YSi (yttrium monosilicide) [No. 63] by r²SCAN -> real part of the dielectric function at 633 nm 5.6, imaginary dielectric function ε2(633 nm) 13
Rb2NpO5 [P4/mmm] by HSE -> calculated electronic band gap 0.00 eV
Li7AuN2 [No. 65] by HSE -> calculated electronic band gap 0.32 eV
YBi3Se6 [No. 11] by r2SCAN+rVV10 -> electric field gradient (EFG) Vzz at yttrium nuclei -1.41 ×10²¹ V/m², EFG asymmetry (Y) 0.87
La8Si5As [No. 82] by r²SCAN -> reflectivity at 450 nm 43 %, reflectivity at 550 nm 43 %, reflectivity at 633 nm 43 %, reflectivity at 650 nm 43 %
Ag2AuSnSe4 [I-42m], 119Sn Mössbauer spectrum by r2SCAN+rVV10 -> Sn Mössbauer isomer shift with respect to CaSnO3 or SnO2 1.84 mm/s, Sn Mössbauer ΔEQ 0.01 mm/s, electric field gradient (EFG) Vzz at tin nuclei -0.143 ×10²¹ V/m², EFG asymmetry (Sn) 0.00
Na2Sc2PaS6 [No. 12] by r²SCAN -> Js 0.045 T
Ca3SnH2 [Cmcm] by r²SCAN -> stiffness matrix element C11 60.5 GPa, stiffness matrix element C12 20.5 GPa, stiffness matrix element C13 27.3 GPa, stiffness matrix element C22 59.8 GPa, stiffness matrix element C23 25.7 GPa, stiffness matrix element C33 86.4 GPa
BaCu3Al2 [No. 63] by r²SCAN -> volume 18.7 Å3/atom
NaAl5Ti2O12 [No. 55] by r²SCAN -> 3p-projected electron count per Al site in the occupied bands 0.7, barycentre of the filled part of the Al 3p band referenced to the valence band edge Ev -3.69 eV, 3d-projected electron count per Ti site in the occupied bands 1.9, barycentre of the filled part of the Ti 3d band referenced to the valence band edge Ev -3.10 eV, 2p-projected electron count per O site in the occupied bands 5.1, barycentre of the filled part of the O 2p band referenced to the valence band edge Ev -2.47 eV
KNiAsCl6 [No. 149] by r2SCAN+U+rVV10 shifted to the HSE06 gap -> direct absorption edge (α = 1 μm⁻¹) 4.63 eV, calculated onset energy in excess of the band gap Eg 0.87 eV, direct absorption edge (α = 10 μm⁻¹) 4.70 eV, absorption coefficient at 589 nm from direct transitions 0.00 per μm, theoretical maximum power conversion efficiency of a 0.5 μm thick solar cell from direct absorption 0.1 %
NpOAt [No. 129] by r2SCAN+rVV10 -> 6d-projected electron count per Np site in the occupied bands 1.4, barycentre of the filled part of the Np 6d band referenced to the valence band edge Ev -4.82 eV, 5f-projected electron count per Np site in the occupied bands 4.2, barycentre of the filled part of the Np 5f band referenced to the valence band edge Ev -0.39 eV, 2p-projected electron count per O site in the occupied bands 4.7, barycentre of the filled part of the O 2p band referenced to the valence band edge Ev -5.24 eV